According to LDA, the AlB2-type B2Zr(11-20) surface (6.3 Å film) has a density of states within about 0.2 eV of the Fermi energy of 0.407 states/eV per atom.
At the r2SCAN+D4 level, AlAsAuBr in Cc (remark: doubtful: it includes the strain energy of another functional's geometry) shows a formation enthalpy of -0.47 eV atom⁻¹.
According to PBE, a neutral selenium antisite on the sulfur site (Se_S) (next to 4 Zn) in ordered Cd0.5Zn0.5S0.5Se0.5 in P3m1 (32-atom cell, from the pure elements) has a formation energy of 0.04 eV.
At the PBEsol level, Ba3O12PbS4 in Pm shows a cell volume per atom of 15.8 Å^3/atom.